Simulation summary

## polar Pca2₁ phase of Hf0.5Zr0.5O2 with 6.25 cat.% Ce, epitaxial constraint: polar phase (111), biaxial strain +3%, orientation of lowest energy for this phase, 1 SQS, Hf15Zr15Ce2O64
r2SCAN meta-GGA results
remark: not checked against measurements
relative energy (polar Pca2_1 film = 0): 0.0 meV per formula unit